Simulation summary

breakdown of CH3NC(CH3)NCH2 already adsorbed on Al-terminated θ-CuAl2(001) into co-products CH3CNCH3* and CH2N* was studied in rev-vdW-DF2, where its N-C bond length in the transition state (breaking bond) equals 1.90 Å, its abs(ν_imag) at the TS, rigid slab equals 203 cm-1, its Bader charge on the adsorbate in the transition state (net) equals -2.86 e and its ZPE difference between transition state and initial state equals -0.10 eV.

Within rev-vdW-DF2, the reaction CH2C(O)CHN(CH2)CH2O* → CH2NCHC(CH2)O* + HCHO* on Cu(111) is found to have a N-C bond length in the transition state (breaking bond) of 1.95 Å, an abs(ν_imag) at the TS, rigid slab of 157 cm-1, a Bader charge on the adsorbate in the transition state (net) of -0.95 e and a ZPE difference between transition state and initial state of -0.09 eV.